Calculated properties

We ran PBEsol on TlAuTe (space group P2₁3) and found that its ρ_calc is 10.01 g/cm^3.
When Ag₂FeO₂ (space group P3̄m1) is calculated with r²SCAN, the ρ_calc is 7.55 g/cm^3, the energy above the convex hull of competing phases is 26 meV atom⁻¹, the cohesive energy per atom is 4.09 eV/atom and the density of states at the Fermi level is 0.25 per eV per atom.
We ran r2SCAN+rVV10 on Cs₃Au₃Sb₂ (space group R3̄m) and found that its ρ_calc is 7.13 g/cm^3, its energy above the convex hull of competing phases is -38 meV atom⁻¹ and its cohesive energy per atom is 2.97 eV/atom.
When Li₂La₂V₃O₁₀ (space group I4/mmm) is calculated with r2SCAN+U, the ρ_calc is 5.40 g/cm^3 and the energy above the convex hull of competing phases is 44 meV atom⁻¹.